At the PBEsol level, a CaYTeSe(112̄0) slab in R3m (film thickness 4.2 Å) shows a surface energy of 0.76 J/m².

According to HSE06, a Na₂ZnPH(100) slab in P2₁/m (film thickness 12.0 Å) has a surface energy of 0.28 J/m².

At the MACE-MPA-0 (machine-learned potential) level, a ZrNbW₂N₄(112̄0) slab in P6̄m2 (film thickness 7.3 Å) shows a surface energy of 1.35 J/m².

According to r²SCAN+rVV10, a Fe₄Rh₅Zn(110) slab in P4/mmm (film thickness 8.4 Å) has a surface energy of 2.47 J/m².

At the PET-MAD-S 1.6 (machine-learned potential) level, a Cu₂SnS₃(100) slab in Cmc2₁ (film thickness 5.7 Å) shows a surface energy of 0.31 J/m².

At the PBEsol level, the (110) surface of CrMoAs2 in Pmc21 (14.5 Å film) (remark: doubtful) shows a surface energy of 1.44 J/m².

At the mBEEF level, the (110) surface of VW3 in Fm-3m (8.8 Å film) (remark: doubtful: it includes the strain energy of another functional's geometry) shows a surface energy of 3.37 J/m².

At the EAM (force field) level, a TiW₃(0001) slab in R3̄m (film thickness 5.5 Å) shows a surface energy of 2.81 J/m².

At the r²SCAN level, the (001) surface of TaNiB in Cmcm (7.6 Å film) shows a surface energy of 3.27 J/m².

According to PBEsol, a NaHF₂(001) slab in Pnnm (film thickness 8.6 Å) has a surface energy of 0.30 J/m².

At the r²SCAN level, a Zr₂TiGe₂(101) slab in P4/mbm (film thickness 11.6 Å) shows a surface energy of 2.16 J/m².

At the r²SCAN+D4 level, the (11-20) surface of Ba4SSe3 in R-3m (11.5 Å film) shows a surface energy of 0.75 J/m².

At the PBEsol level, the (11-20) surface of BaHfAs2 in P63/mmc (10.0 Å film) shows a surface energy of 0.91 J/m².

At the r²SCAN level, a Mg₈AuAl₂(001) slab in Immm (film thickness 7.1 Å) shows a surface energy of 0.82 J/m².

According to HSE06, a Rb₂ZnAsH(010) slab in P2₁/m (film thickness 8.4 Å) has a surface energy of 0.40 J/m².

At the LDA level, a cubic Mg₂Ge(111) slab (film thickness 7.4 Å) (remark: doubtful: it includes the strain energy of another functional's geometry) shows a surface energy of 0.70 J/m².